We ran r2SCAN+rVV10 with HSE06 band edges on the SiO$_{2}$(100) [I$\bar{4}$2d]/TmN(100) heterointerface, coincidence cell 2 (remark: 4f levels left out) and found that its valence band offset ΔE$_{v}$ (positive if lower in TmN) is -3.53 eV and its conduction band offset ΔE$_{c}$ (positive if lower in TmN) is 3.36 eV.

We ran r2SCAN+rVV10 on LaOBr(001) with a KNdTe$_{2}$(10$\bar{1}$4) overlayer and found that its work of interfacial separation is 0.238 J m⁻², its shortest distance across the interface is 3.45 angstrom and its interface dipole is 0.225 eV.

We ran r2SCAN+rVV10 with HSE06 band edges on Im-3m Nb(110) on Cmc21 Si2N2O(110) (remark: this method failed a lab check: a barrier's change between two metals on one substrate) and found that its n-type Schottky barrier height is 3.27 eV and its p-type Schottky barrier height is 3.38 eV.

We ran r2SCAN+rVV10 with HSE06 band edges on BaCu$_{4}$S$_{3}$(010) covered by hexagonal Co(10$\bar{1}$0) (remark: this method failed a lab check: a barrier's change between two metals on one substrate) and found that its n-type Schottky barrier height is -0.0460 eV and its p-type Schottky barrier height is 0.912 eV.

We ran DFT-r2SCAN on CuAlTe2 (I-42d) and found that its compression modulus is 56 GPa.

When a BiOCl/MoSe$_{2}$ heterobilayer is calculated with r2SCAN+rVV10, the areal binding energy is 13.8 meV/Å², the vertical distance between the layers is 3.41 angstrom and the interface dipole is -0.0403 eV.

We ran r2SCAN+rVV10 on BaPdS$_{2}$(110) with an Y$_{2}$C$_{3}$(110) overlayer (remark: this method failed a lab check: work of separation) and found that its work of interfacial separation is 2.24 J m⁻².

We ran HSE06 with spin–orbit coupling on Al0.8125Ga0.1875Sb/Al0.3125Ga0.6875Sb on Al0.3125Ga0.6875Sb(001) and found that its conduction band offset ΔE$_{c}$ (positive if lower in Al$_{0.8125}$Ga$_{0.1875}$Sb) is -0.214 eV, its valence band offset ΔE$_{v}$ (positive if lower in Al$_{0.3125}$Ga$_{0.6875}$Sb) is -0.221 eV, its calculated band gap E$_{g}$ of Al$_{0.8125}$Ga$_{0.1875}$Sb is 1.40 eV and its calculated band gap E$_{g}$ of Al$_{0.3125}$Ga$_{0.6875}$Sb is 0.963 eV.

When ZnP$_{2}$(001) with a Lu$_{2}$WO$_{6}$(001) overlayer, coincidence cell 2 is calculated with r2SCAN+rVV10, the work of interfacial separation is 1.17 J m⁻², the shortest distance across the interface is 1.93 angstrom and the interface dipole is -0.722 eV.

We ran r2SCAN+rVV10 on PtTeS on PdS2 and found that its areal binding energy is 16.9 meV/Å², its vertical distance between the layers is 3.07 angstrom and its interface dipole is 0.309 eV.

We ran r2SCAN+rVV10 on ZnSnSb$_{2}$(110) with a SrS(100) overlayer and found that its work of interfacial separation is 0.435 J m⁻², its shortest distance across the interface is 2.47 angstrom and its interface dipole is -1.40 eV.

When LaNi$_{2}$(111) with a Ta$_{2}$N(0001) overlayer is calculated with r2SCAN+rVV10, the shortest distance across the interface is 1.91 angstrom and the ΔΦ (Ta$_{2}$N relative to LaNi$_{2}$) is 1.51 eV.

We ran r2SCAN+rVV10 on CdGeAs$_{2}$(100) with a LaSF(001) overlayer and found that its work of interfacial separation is 0.864 J m⁻², its shortest distance across the interface is 2.42 angstrom and its interface dipole is -0.269 eV.

When Ca$_{2}$AsI(0001) with a Cu(111) overlayer is calculated with r2SCAN+rVV10, the shortest distance across the interface is 2.71 angstrom and the interface dipole is 1.01 eV.

When a BN/PbFI heterobilayer is calculated with r2SCAN+rVV10 with HSE06 band edges (remark: this method failed a lab check: barrier for holes), the valence band offset ΔE$_{v}$ (positive if lower in BN) is -0.224 eV.

When Fm-3m LaBi(100) on P63/mmc InGaO3(10-12) is calculated with r2SCAN+rVV10, the shortest distance across the interface is 2.23 angstrom and the interface dipole is -1.71 eV.

We ran r2SCAN+rVV10 on Im-3m Ta(110) on R3m Sb2TeSe2(0001), fit 2 (remark: this method failed a lab check: work of separation) and found that its work of interfacial separation is 2.26 J m⁻².

When the YPO$_{4}$(100)/GaS(0001) heterointerface is calculated with r2SCAN+rVV10 with HSE06 band edges, the valence band offset ΔE$_{v}$ (positive if lower in GaS) is -2.35 eV and the conduction band offset ΔE$_{c}$ (positive if lower in GaS) is 3.24 eV.

We ran r2SCAN+rVV10 on MgO(100) with a NiMnSb(100) overlayer (remark: this method failed a lab check: work of separation) and found that its work of interfacial separation is 1.43 J m⁻².

When PbZrO$_{3}$(001) with a TiN(100) overlayer is calculated with r2SCAN+rVV10, the shortest distance across the interface is 2.07 angstrom and the interface dipole is 0.362 eV.

When AlAs(110) covered by MgCu$_{2}$(110) is calculated with r2SCAN+rVV10 with HSE06 band edges (remark: this method failed a lab check: a barrier's change between two metals on one substrate), the n-type Schottky barrier height is 0.689 eV and the p-type Schottky barrier height is 1.29 eV.

When the lanthanum monobismuthide (100) surface (Fm$\bar{3}$m) is calculated with r2SCAN+rVV10, the surface energy per unit area is 0.64 J m⁻².

We ran r2SCAN+rVV10 on Cd(0001) deposited on TaN-terminated ε-TaN-type TaN(0001) and found that its work of separation (WoS) is 1.25 J m⁻², its work of adhesion (lesser of the work of separation and twice the metal surface energy) is 0.919 J m⁻², its wetting angle is 0 degrees and its interface distance d$_{int}$ is 2.56 angstrom.

We ran r2SCAN+rVV10 on Si(111) with a GaSe(0001) [P6$_{3}$/mmc] overlayer and found that its shortest distance across the interface is 3.39 angstrom.